Calculated properties

## the transition state of the gas-phase protolysis MoH2Cp2 + H2O2 → MoH(OOH)Cp2 + H2, singlet path
ωB97X-D3(BJ) results
d(H–H) of the forming bond: 0.90 angstrom
Mayer bond-order index for the developing H-H bond: 0.65

## single H substituting for one O in amorphous In–Y oxide of composition In:Y = 5:1, mean over sites
DFT (r2SCAN) results
remark: a learned potential made the glass; not checked against measurements
reaction energy per H for filling the vacancy from H$_2$ gas (negative = favorable), charge state 0 when empty and +1 when filled, Fermi level at the CBM: -0.57 eV
reaction energy per H for filling the vacancy from H$_2$ gas (negative = favorable), charge state +2 when empty and +1 when filled, Fermi level at the CBM: 0.02 eV

## the reaction Ir(C2H4)* → Ir* + C2H4* on Al/Ir-terminated IrAl(110) precovered with 5.9 AlCl per nm², 1.02 nm² cell
rev-vdW-DF2 results
remark: this method missed its lab check on clean surfaces' barriers; the layer rearranges into a higher form than its reference, and a lower one may exist; only an estimate, as no saddle converged
energy barrier for the surface reaction from the adsorbed initial state: 2.06 eV

## the reaction CH3C(CH3)NH* → CH3C(CH3)N* + H* on Al-terminated Ni2Al3(10-11)
optB88-vdW//rev-vdW-DF2 results
remark: not checked against measurements
energy of reaction with all species adsorbed separately: -0.16 eV

## rs-ZnO with 12.5% In and 6.25% charge-compensating vacancies on the cation sites, stress-free, one quasi-random Zn39In6O48 cell
r2SCAN+rVV10 results
V/N$_{cation}$: 19.98 Å3

## ordered Hf$_{0.5}$Zr$_{0.5}$O$_2$ in Pc, O vacancy paired with a H interstitial defect (V$_{O}$–H$_{i}$), on the O site with 2 Hf + 1 Zr neighbours at a mean 2.11 Å, net spin 0 μB at charge +3 and 1 μB at charge +2
DFT (r2SCAN) results
remark: one charge is never the lowest (negative U); the pair isn't bound at some charges; such energies were too low in their lab check
vertical emission energy for radiative electron capture at charge state +3: 0.48 eV
vertical photoionization energy for electron emission from charge state +2: 2.68 eV

## anatase TiO2 (I41/amd) with W on 3.12% of the Ti sites (9.1×10²⁰ cm⁻³), periodic array of neutral dopants, at the undoped r2SCAN lattice, no spin-orbit coupling
LAK on r2SCAN geometries results
remark: the same calculation in HSE06 missed its lab check
calculated E$_g$(charged) − E$_g$(neutral) for the undoped host with as many extra electrons in jellium: 0.083 eV
optical effective mass m*$_{opt}$ of the dopant-free host with as many extra electrons and a uniform neutralizing background: 1.14 m_e
unscreened plasma energy E$_p$ of the undoped host with an equal conduction-electron density on a uniform positive background: 1.49 eV

## O interstitial near the amorphous La$_2$O$_3$/amorphous SiO$_2$ interface, 4.4 Å into the amorphous La2O3 from interface 1, bonded to 2 La + 1 Si at charge +2, bonded to 2 La + 1 Si at charge -2
DFT (r2SCAN) results
remark: one site in one model; a metastable level in HSE06; includes a wider rearrangement of the stack; the defect moves or rebonds away from this site; not converged with the cell's size; its depth differs with its charge; the same calculation in HSE06 missed its lab check
(+2/+1) charge transition level above the a-La$_2$O$_3$ VBM: 0.97 eV
(+1/0) charge transition level above the a-La$_2$O$_3$ VBM: 0.13 eV

## As$_2$Se$_3$ glass, reaction Se-Se + H2 → Se-H + H-Se of one molecule with one Se-Se bond, at one 2.37 Å bond picked for a low product, with the attacked Se bonded to 1 Se and 1 As, and the leaving Se to 1 Se and 1 As at an angle of 97° to the bond, at the transition state
r2SCAN+rVV10 results
remark: a learned potential made the glass; other bonds change too
attacked-Se Bader charge: -0.07 e
Bader charge of the leaving selenium: -0.31 e
AIM charge on the attacking hydrogen atom from the reactant molecule: -0.13 e
QTAIM charge of the transferred H atom: 0.11 e

## amorphous In-Ga-Zn oxide (In:Ga:Zn = 3:2:1), O atom (bonded to 2 In and 1 Ga at 1.84 to 2.16 Å), defect-free, quenched sample 7
HSE06 on r2SCAN geometries results
remark: such values missed their lab check; a learned potential made the glass
¹⁷O quadrupolar coupling constant C_Q: 2.75 MHz

## amorphous oxide of Ga and Zn in the atomic ratio 1:5, O atom (bonded to 1 Ga and 3 Zn; 2.74 Å from the defect) at an O vacancy holding one H (charge +1; as H on metal; the missing O was bonded to 2 Ga and 1 Zn; nearest metals Ga at 1.7 Å, Zn at 2.0 Å, Ga at 2.9 Å, Zn at 3.1 Å and Ga at 3.4 Å)
DFT (r2SCAN) results
remark: such values missed their lab check; a learned potential made the glass
¹⁷O quadrupolar coupling constant C_Q: 2.53 MHz
electric field gradient asymmetry parameter: 0.12

## a-InGaZnO (In:Ga:Zn = 1:2:1), In atom (bonded to 4 O; to 5 O without the defect; 2.45 Å from the defect) at an O vacancy (charge 0; the missing O was bonded to 1 In, 1 Ga and 1 Zn; nearest metals Ga at 1.6 Å, Zn at 1.8 Å, In at 2.5 Å, Zn at 3.2 Å and Ga at 3.3 Å)
HSE06 on r2SCAN geometries results
remark: such values missed their lab check, which had only other elements; a learned potential made the glass
indium-115 quadrupolar coupling C_Q: -238 MHz

## ZnO, Ag replacing Zn paired with a Zn vacancy (Ag$_{Zn}$–V$_{Zn}$), in its lowest form at each charge
HSEsol results
remark: not checked against measurements
lowest principal elastic dipole moment at charge -1 and E$_F$ = E$_v$ (positive sign: defect expands the lattice): -4.9 eV
intermediate principal value of the force dipole tensor (elastic dipole, positive for dilation of the crystal) in the -1 charge state, E$_F$ at the valence band top: 3.5 eV
largest principal value of the elastic dipole tensor in charge state -1 with the Fermi level at the VBM (positive for lattice expansion): 5.5 eV

## RhSi in Pnma, Ge diffusing interstitially, axes b < a < c
PBEsol on r2SCAN geometries results
remark: not checked against measurements
diffusion barrier along [010]: 0.98 eV
migration barrier within the (100) plane: 1.30 eV
migration barrier in all three dimensions: 1.92 eV
formation energy of the highest transition state for Ge migration, referenced to bulk Ge: 3.91 eV
energy cost of the true interstitial over the most stable form, where it replaces a host atom on its site: 0.98 eV
E$_m$ for the direct interstitial mechanism, solute never residing on a host site: 0.92 eV

## Nb_1 on Ta(100)
transition-state theory on r2SCAN+rVV10 results
remark: this method missed its lab check on barriers
hop frequency per pathway in the easiest direction at 25 °C: 5.2 s⁻¹
hop frequency per pathway in the easiest direction at 100 °C: 1200 s⁻¹
hop frequency per pathway in the easiest direction at 250 °C: 570000 s⁻¹
hop frequency per pathway in the easiest direction at 400 °C: 1.8e+07 s⁻¹

## F-terminated monoclinic HfO$_2$(001) (7.6 bridging F/nm²), F atom (in F3Si; bonded to Si, and to Hf of the surface) of reacted SiF4 (split into F3Si (on Hf and O) and F (on Hf)), coverage 0.95 per nm²
r2SCAN ΔSCF on r2SCAN+rVV10 geometries results
remark: not checked against measurements; one of several forms of this termination; the surface is metastable, as it has a lower form; other products may be lower
F 1s binding energy minus that of F bonded to Si in gaseous SiF$_4$: -0.81 eV
F 1s BE shift, initial-state part (reference: F bonded to Si in gas-phase SiF$_4$): 0.98 eV
final-state contribution to the F 1s core-level shift relative to F bonded to Si in gas-phase SiF$_4$: -1.79 eV

## amorphous oxide of In and Zn in the atomic ratio 1:1, O atom (bonded to 2 In and 2 Zn; 2.92 Å from the defect) at an O vacancy (charge 0; the missing O was bonded to 3 In and 1 Zn; nearest metals Zn at 1.6 Å, In at 2.0 Å, In at 2.0 Å, In at 2.9 Å and In at 3.1 Å)
LAK on r2SCAN geometries results
remark: such values missed their lab check; a learned potential made the glass
¹⁷O quadrupolar coupling constant C_Q: 5.10 MHz

## bilayer of GaSe-type Ga2SSe (Se-Ga-Ga-S from the bottom) on GaS midway between AbbA BccB and AbbA CaaC stacking, sites lettered from the bottom, anions in capitals, strained to a common lattice
DFT-LDA results
remark: not checked against measurements
ΔE$_{stack}$ w.r.t. AbbA BccB: 10.92 meV per unit cell
vertical distance between the nearest atomic planes of adjacent layers: 3.221 angstrom
potential step ΔV (upper minus lower vacuum): -204.1 mV

## the reaction CC(O)CHC(C)O* → CCCHC(C)O* + O* on Al/Cu-terminated η2-CuAl(001) (axes b < c < a)
harmonic transition-state theory on optB88-vdW//rev-vdW-DF2 results
remark: the same calculation in rev-vdW-DF2 missed its lab check on barriers; the surface itself rearranges
log10 k$_{fwd}$ (s⁻¹) at 200 °C: 5.5
log10 k$_{fwd}$ (s⁻¹) at 300 °C: 6.9
log10 k$_{fwd}$ (s⁻¹) at 400 °C: 7.9
log10(k$_{rev}$/s⁻¹) at 300 °C, per site at unit coverages: -4.0

## the aqueous cleavage of the Si-Si bond of Si(OH)F-Si on an edge of a ten-atom cage cut from silicon and capped with H, as on a (100) face (a cluster model of silicon) by F⁻ with NH4⁺, 3 further explicit waters, etchant at 1 mol/L, its parts already together, associative path
ωB97M-V/C-PCM//B3LYP-D4 results
remark: this method missed its lab check
Gibbs free energy of the reactant complex relative to the separated reactants at 25 °C: 15.5 kJ mol⁻¹
Gibbs free energy of the first intermediate (adduct) relative to the separated reactants at 25 °C: 1.6 kJ mol⁻¹
ΔG(separated reactants → TS2) for Si–Si bond cleavage at 25 °C: 21.4 kJ mol⁻¹
Gibbs free energy of the second intermediate (bond cleaved, new group on the central atom) relative to the separated reactants at 25 °C: 20.2 kJ mol⁻¹
Gibbs free energy change at 25 °C from the isolated reactants to the third transition state (transfer of hydrogen): 20.0 kJ mol⁻¹
product-complex free energy at 25 °C, referenced to the free reactants: -71.6 kJ mol⁻¹

## 4H-SiC in P63mc, Sc on Si's site next to a vacancy of C, 4H polytype, charge -2, spin 1/2, on the hexagonal site of C and the quasi-cubic site of Si, about Cs symmetry, nucleus: Si with 4 C at 1.87 to 1.89 Å, 5.83 Å from the atom with the most spin, mean of 2 alike
PBEsol on HSE06 geometries results
remark: rough, as it's sensitive to the k-mesh; the isotropic part lacks core polarization
isotropic HFCC of ²⁹Si: -11.7 MHz
²⁹Si dipolar hyperfine coupling T (A∥ = a$_{iso}$ + 2T): -0.40 MHz

## pristine AlN (10$\bar{1}$0) facet, surface Al atom (bonded to H and 3 N; level with the adsorbate-free surface's top heavy atom) beside intact adsorbed SiHCl3, coverage 1.08 per nm²
PBEsol ΔSCF on r2SCAN+rVV10 geometries results
remark: its lab check passed, but had no case like this; partly dissociated, with a bond stretched by over 18%; its calibration, in a metal, may not carry over; at best metastable, as a reacted form is lower
Al 2p3/2 BE (vs. E$_{vac}$ of the adsorbate-free surface, one-point calibration to experiment): 78.58 eV

## InGaZnO$_4$, struck O lattice atom, layered, Ga/Zn-ordered structure, axes b < a < c, bonded to 2 Ga and 2 Zn, 182-atom cell at 0 K, kicked about 3° off [-100], 58° from pointing at a bonded neighbour, on a line that passes 0.5 Å from the Ga atom 3.9 Å ahead, one trajectory after a recoil of 24.8 eV
r2SCAN molecular dynamics results
remark: may be off, as a trajectory didn't conserve energy well
primary knock-on atom (PKA) kinetic energy E$_k$ at a simulation time of 2.6 fs: 23.40 eV
primary knock-on atom (PKA) kinetic energy E$_k$ at a simulation time of 3.91 fs: 22.42 eV
primary knock-on atom (PKA) kinetic energy E$_k$ at a simulation time of 5.92 fs: 21.11 eV
primary knock-on atom (PKA) kinetic energy E$_k$ at a simulation time of 8.7 fs: 19.86 eV
primary knock-on atom (PKA) kinetic energy E$_k$ at a simulation time of 12.31 fs: 17.42 eV
primary knock-on atom (PKA) kinetic energy E$_k$ at a simulation time of 18.63 fs: 5.15 eV

## amorphous oxide of In and Zn in the atomic ratio 2:1, In atom (bonded to 5 O; 3.55 Å from the defect) at interstitial H (charge -1; as a hydroxyl; nearest metals Zn at 2.4 Å, In at 2.8 Å, In at 2.9 Å, In at 3.0 Å and In at 3.1 Å)
DFT (r2SCAN) results
remark: such values missed their lab check, which had only other elements; a learned potential made the glass; metals trap two of the electrons, and in HSE06 such forms are almost never as stable as charge +1
indium-115 quadrupolar coupling C_Q: 322 MHz
electric field gradient asymmetry parameter: 0.23

## a single Mg adatom on monolayer 1T-PtSe2
r2SCAN+rVV10 results
shortest interatomic distance to Se at the equilibrium adsorption site (lowest in energy): 2.60 angstrom
perpendicular height over the clean surface's highest atom, in the most favorable site: 1.56 angstrom
QTAIM (Bader) charge at the minimum-energy site: 1.27 e
magnitude of the adatom's Hirshfeld magnetic moment (spin only) at the lowest-energy site: 0.00 Bohr magnetons

## cubic BN (F-43m) with Be on 1.56% of the B sites (1.3×10²¹ cm⁻³), periodic array of neutral dopants, at the undoped r2SCAN lattice, no spin-orbit coupling
DFT (r2SCAN) results
remark: not checked against measurements
hole–dopant scattering potential (rms matrix element × cell volume) for states 0.75 Å⁻¹ apart and 0.30 eV from the band edge: 13 eV Å³

## WC in P-6m2, WC-type structure, in tension along [2-1-13], other stresses relaxed
RPBE results
remark: the same calculation in r2SCAN missed its lab check; in r2SCAN an instability sets in before the peak
tensile σ$_{ideal}$ (first true-stress peak): 54.8 GPa

## Ge, Mn interstitial defect (Mn$_{i}$), at the measured lattice, charge +1, spin 2, about C3v symmetry, nucleus: Ge with 4 Ge at 2.45 to 2.51 Å and 1 Mn at 2.86 Å, 2.86 Å from the atom with the most spin, mean of 3 alike
hybrid DFT (HSE06) results
remark: the isotropic part lacks core polarization
isotropic component of the germanium-73 hyperfine tensor: -3.06 MHz
uniaxial part (A∥ − A$_{iso}$)/2 of the Ge-73 hyperfine tensor: -0.58 MHz

## reaction Si(CH3)3(N(C(CH3)(NCH(CH3)2))(CH(CH3)2))* → Si(CH3)2(N(C(CH3)(NCH(CH3)2))(CH(CH3)2))* + CH3* on Co(0001)
RPBE//rev-vdW-DF2 results
remark: not checked against measurements
energy of reaction with all species adsorbed separately: 0.44 eV

## aqueous-phase water attack that cleaves the Si-C bond of a low-k carbon-doped oxide model (the SiF$_3$-CH$_3$ cluster), 1 further explicit water, in pure water, associative path
ωB97M-V/C-PCM//B3LYP-D4 results
remark: this method missed its lab check; the change with temperature is unreliable
common logarithm of the transition-state theory (TST) rate per bond per second in pure water at 80 °C: -13.8
common logarithm of the transition-state theory (TST) rate per bond per second in pure water at 160 °C: -10.3

## Ge at the Σ13 symmetric tilt grain boundary of hcp Ru with boundary plane (31$\bar{4}$0) and tilt axis [0001], one solute atom per 0.83 nm²
RPBE results
remark: only its sign in r2SCAN was checked against measurements; the host has moments that may be an artifact
Rice-Wang change in work of separation per solute atom, solute left in its as-cleaved position (negative if embrittling): -0.87 eV

## low-cristobalite SiO$_2$(101) (single-silanol coverage: 4.9 nm⁻²), band of the C-H stretch of CH2 bonded to C and N (the 3rd highest in wavenumber of 3 such; 2 modes per cell) at the reacting site after the step O-H* + SiMe3(NC4H8) → O-SiMe2(NC4H8)* + CH4, 1.6 nm² cell
DFT (PBEsol) results
remark: not checked against measurements; the product may have lower forms
surface-normal component of the infrared intensity per cell: 30 km/mol